When C10H11CrNO2 (P21/m) is calculated with r²SCAN + SOC, the energy separation of the spin-split valence bands is 0.00 meV, the linear spin-splitting coefficient for holes is 0.00 eV Å, the conduction-band spin splitting is 0.00 meV and the conduction band spin splitting parameter α$_c$ is 0.00 eV Å. We ran r²SCAN + SOC on RbNa$_2$As (Pmmn, no. 59) and found that its energy separation of the spin-split valence bands is 0.00 meV, its linear spin-splitting coefficient for holes is 0.00 eV Å, its conduction-band spin splitting is 0.00 meV and its conduction band spin splitting parameter α$_c$ is 0.00 eV Å. When BaGa$_2$O$_4$ (Cc, no. 9) is calculated with r²SCAN + SOC, the energy separation of the spin-split valence bands is 0.00 meV, the linear spin-splitting coefficient for holes is 0.05 eV Å and the conduction-band spin splitting is 0.00 meV. When YAuSnTe$_3$ (P2$_1$/m, no. 11) is calculated with r²SCAN + SOC, the energy separation of the spin-split valence bands is 0.00 meV, the linear spin-splitting coefficient for holes is 0.00 eV Å, the conduction-band spin splitting is 0.00 meV and the conduction band spin splitting parameter α$_c$ is 0.00 eV Å. We ran r²SCAN + SOC on C$_{13}$H$_{15}$BrO$_3$ (P2$_1$, no. 4) and found that its energy separation of the spin-split valence bands is 4 meV and its conduction-band spin splitting is 0.00 meV. We ran r²SCAN + SOC on CuAsTe2 (Pnma) and found that its energy separation of the spin-split valence bands is 0.00 meV, its linear spin-splitting coefficient for holes is 0.00 eV Å, its conduction-band spin splitting is 0.00 meV and its conduction band spin splitting parameter α$_c$ is 0.00 eV Å. When NaLiGeSe3 (Cmcm) is calculated with r²SCAN + SOC, the energy separation of the spin-split valence bands is 0.00 meV, the linear spin-splitting coefficient for holes is 0.00 eV Å, the conduction-band spin splitting is 0.00 meV and the conduction band spin splitting parameter α$_c$ is 0.00 eV Å. We ran r²SCAN + SOC on SbPoCl (P63mc) and found that its energy separation of the spin-split valence bands is 63 meV, its linear spin-splitting coefficient for holes is 2.6 eV Å, its conduction-band spin splitting is 0.00 meV and its conduction band spin splitting parameter α$_c$ is 0.38 eV Å. We ran r²SCAN + SOC on KInP$_2$S$_7$ (C2, no. 5) and found that its energy separation of the spin-split valence bands is 0.00 meV and its conduction-band spin splitting is 5 meV. We ran r²SCAN + SOC on BaSrMgBi$_2$ (Cmc2$_1$, no. 36) and found that its energy separation of the spin-split valence bands is 39 meV, its linear spin-splitting coefficient for holes is 0.92 eV Å, its conduction-band spin splitting is 5 meV and its conduction band spin splitting parameter α$_c$ is 0.38 eV Å. We ran r²SCAN + SOC on C13H8BrNOS (P21) and found that its energy separation of the spin-split valence bands is 0.00 meV and its conduction-band spin splitting is 0.00 meV. When Ba5Ga4Se10 (Fmm2) is calculated with r²SCAN + SOC, the energy separation of the spin-split valence bands is 3 meV, the linear spin-splitting coefficient for holes is 0.06 eV Å and the conduction-band spin splitting is 11 meV. When Li$_2$ZrWN$_4$ (Pmn2$_1$, no. 31) is calculated with r²SCAN + SOC, the energy separation of the spin-split valence bands is 10 meV and the conduction-band spin splitting is 45 meV. When K$_3$GeF$_7$ (P4/mbm, no. 127) is calculated with r²SCAN + SOC, the energy separation of the spin-split valence bands is 0.00 meV, the linear spin-splitting coefficient for holes is 0.00 eV Å, the conduction-band spin splitting is 0.00 meV and the conduction band spin splitting parameter α$_c$ is 0.00 eV Å. We ran r²SCAN + SOC on Cs2PbSn2Se4 (C2/m) and found that its energy separation of the spin-split valence bands is 0.00 meV, its linear spin-splitting coefficient for holes is 0.00 eV Å, its conduction-band spin splitting is 0.00 meV and its conduction band spin splitting parameter α$_c$ is 0.00 eV Å. When SrReO3 (C2/m) is calculated with r²SCAN + SOC, the energy separation of the spin-split valence bands is 0.00 meV, the linear spin-splitting coefficient for holes is 0.00 eV Å, the conduction-band spin splitting is 0.00 meV and the conduction band spin splitting parameter α$_c$ is 0.00 eV Å. We ran r²SCAN + SOC on C$_7$H$_9$BO$_3$ (P2$_1$/c, no. 14) and found that its energy separation of the spin-split valence bands is 0.00 meV, its linear spin-splitting coefficient for holes is 0.00 eV Å, its conduction-band spin splitting is 0.00 meV and its conduction band spin splitting parameter α$_c$ is 0.00 eV Å. We ran r²SCAN + SOC on Mg(NH$_3$)$_2$Br$_2$ (Pnma, no. 62) and found that its energy separation of the spin-split valence bands is 0.00 meV, its linear spin-splitting coefficient for holes is 0.00 eV Å, its conduction-band spin splitting is 0.00 meV and its conduction band spin splitting parameter α$_c$ is 0.00 eV Å. When PbSn$_2$Br$_6$ (R$\bar{3}$m, no. 166) is calculated with r²SCAN + SOC, the energy separation of the spin-split valence bands is 0.00 meV, the linear spin-splitting coefficient for holes is 0.00 eV Å, the conduction-band spin splitting is 0.00 meV and the conduction band spin splitting parameter α$_c$ is 0.00 eV Å. We ran r²SCAN + SOC on Tl$_3$HgZn$_2$F$_9$ (P$\bar{3}$m1, no. 164) and found that its energy separation of the spin-split valence bands is 0.00 meV, its linear spin-splitting coefficient for holes is 0.00 eV Å, its conduction-band spin splitting is 0.00 meV and its conduction band spin splitting parameter α$_c$ is 0.00 eV Å. When GeBr$_3$Cl (Pmn2$_1$, no. 31) is calculated with r²SCAN + SOC, the energy separation of the spin-split valence bands is 1 meV and the conduction-band spin splitting is 0.00 meV. When AgHg$_2$Br$_5$ (Cm, no. 8) is calculated with r²SCAN + SOC, the energy separation of the spin-split valence bands is 7 meV, the linear spin-splitting coefficient for holes is 0.11 eV Å and the conduction-band spin splitting is 0.00 meV. We ran r²SCAN + SOC on NiBaO2 (Cmcm, No. 63) and found that its energy separation of the spin-split valence bands is 0.00 meV, its linear spin-splitting coefficient for holes is 0.00 eV Å, its conduction-band spin splitting is 0.00 meV and its conduction band spin splitting parameter α$_c$ is 0.00 eV Å. We ran r²SCAN + SOC on geikielite (MgTiO$_3$) and found that its energy separation of the spin-split valence bands is 0.00 meV, its linear spin-splitting coefficient for holes is 0.00 eV Å, its conduction-band spin splitting is 0.00 meV and its conduction band spin splitting parameter α$_c$ is 0.00 eV Å. We ran r²SCAN + SOC on K2NaScF6 (I4/m) and found that its energy separation of the spin-split valence bands is 0.00 meV, its linear spin-splitting coefficient for holes is 0.00 eV Å, its conduction-band spin splitting is 0.00 meV and its conduction band spin splitting parameter α$_c$ is 0.00 eV Å. We ran r²SCAN + SOC on Sr$_2$MgTe$_3$ (Pnma, no. 62) and found that its energy separation of the spin-split valence bands is 0.00 meV, its linear spin-splitting coefficient for holes is 0.00 eV Å, its conduction-band spin splitting is 0.00 meV and its conduction band spin splitting parameter α$_c$ is 0.00 eV Å. We ran r²SCAN + SOC on C$_8$H$_{15}$NO$_6$ (P2$_1$, no. 4) and found that its energy separation of the spin-split valence bands is 1 meV and its conduction-band spin splitting is 0.00 meV. When BaGaB$_4$O$_8$(OH)·H$_2$O (P$\bar{1}$, no. 2) is calculated with r²SCAN + SOC, the energy separation of the spin-split valence bands is 0.00 meV, the linear spin-splitting coefficient for holes is 0.00 eV Å, the conduction-band spin splitting is 0.00 meV and the conduction band spin splitting parameter α$_c$ is 0.00 eV Å. We ran r²SCAN + SOC on AgAsO$_3$ (C2/m, no. 12) and found that its energy separation of the spin-split valence bands is 0.00 meV, its linear spin-splitting coefficient for holes is 0.00 eV Å, its conduction-band spin splitting is 0.00 meV and its conduction band spin splitting parameter α$_c$ is 0.00 eV Å. When CsNaMg2As2 (P4mm) is calculated with r²SCAN + SOC, the energy separation of the spin-split valence bands is 0.00 meV and the conduction-band spin splitting is 0.00 meV. When Fr$_2$AgInF$_6$ (Fm$\bar{3}$m, no. 225) is calculated with r²SCAN + SOC, the energy separation of the spin-split valence bands is 0.00 meV, the linear spin-splitting coefficient for holes is 0.00 eV Å, the conduction-band spin splitting is 0.00 meV and the conduction band spin splitting parameter α$_c$ is 0.00 eV Å. We ran r²SCAN + SOC on Ba$_3$Y$_2$H$_2$O$_5$ (Imm2, no. 44) and found that its energy separation of the spin-split valence bands is 2 meV and its conduction-band spin splitting is 0.00 meV.